Computed values

Task: estimate the DFT-HSE06 result for InAl7N5P3 (Pm).
Answer: directional harmonic mean hole mass ⟨1/m_h*⟩⁻¹ 0.470 m_0

Task: estimate the WC result for MgBiO3 (R-3).
Answer: directional harmonic mean hole mass ⟨1/m_h*⟩⁻¹ 1.674 m_0

Q: What does DFT-r2SCAN give for P2Se5 (Fdd2)?
A: The directional harmonic mean hole mass ⟨1/m_h*⟩⁻¹ is 1.476 m_0.

Q: What does DFT-PBEsol give for RbYSeTe (R3m)?
A: The directional harmonic mean hole mass ⟨1/m_h*⟩⁻¹ is 0.359 m_0, the G_VRH is 20.87 GPa, the aggregate Young's modulus Y (VRH) is 52.06 GPa, the second-order elastic constant C11 is 64.66 GPa and the second-order elastic constant C12 is 18.01 GPa.

Q: What does r2SCAN+D3(BJ) give for NbVO5 (Pmn21)?
A: The directional harmonic mean hole mass ⟨1/m_h*⟩⁻¹ is 2.144 m_0 and the highest Γ-point phonon frequency of the simulation cell is 996.2 cm⁻¹.

Q: What does DFT-r2SCAN give for Cd2BeSeTe2 (Imm2)?
A: The directional harmonic mean hole mass ⟨1/m_h*⟩⁻¹ is 0.259 m_0.

Q: What does SCAN+rVV10 give for Al6WO12 (R-3)?
A: The directional harmonic mean hole mass ⟨1/m_h*⟩⁻¹ is 1.000 m_0.

Q: What does vdW-DF3-opt1 give for Zr3S5Te (P31m)?
A: The directional harmonic mean hole mass ⟨1/m_h*⟩⁻¹ is 0.548 m_0.

Task: estimate the vdW-DF3-opt2 result for La2YScO6 (P-6m2).
Answer: directional harmonic mean hole mass ⟨1/m_h*⟩⁻¹ 1.579 m_0, G_VRH 35.35 GPa, aggregate Young's modulus Y (VRH) 95.53 GPa, second-order elastic constant C11 140.3 GPa, second-order elastic constant C12 93.91 GPa and second-order elastic constant C13 49.00 GPa

Q: What does AM05 give for Mg2Cd3Se2S3 (Cm)?
A: The directional harmonic mean hole mass ⟨1/m_h*⟩⁻¹ is 0.430 m_0.

Task: estimate the optPBE-vdW result for Be2Cd2SeTe3 (Fmm2).
Answer: directional harmonic mean hole mass ⟨1/m_h*⟩⁻¹ 0.249 m_0, G_VRH 21.29 GPa, aggregate Young's modulus Y (VRH) 55.40 GPa, polycrystalline Poisson's ratio ν (Hill average) 0.301 and longitudinal sound speed in the polycrystalline material 3.766 km s⁻¹

Q: What does BEEF-vdW give for Ba2GeS2Se2 (P21/m)?
A: The directional harmonic mean hole mass ⟨1/m_h*⟩⁻¹ is 0.750 m_0.

Q: What does TASK give for Cd4HgS5 (R3m)?
A: The directional harmonic mean hole mass ⟨1/m_h*⟩⁻¹ is 0.424 m_0.

Q: What does DFT-r2SCAN give for NaAsSe2 (R-3m) (remark: doubtful)?
A: The directional harmonic mean hole mass ⟨1/m_h*⟩⁻¹ is 0.820 m_0.

Task: estimate the SCAN result for ScIn4N5 (I-4m2).
Answer: directional harmonic mean hole mass ⟨1/m_h*⟩⁻¹ 0.596 m_0

Task: estimate the r2SCAN+D3(BJ)+SOC result for Ag3ZrF7 (Cm) (remark: doubtful).
Answer: directional harmonic mean hole mass ⟨1/m_h*⟩⁻¹ 6.437 m_0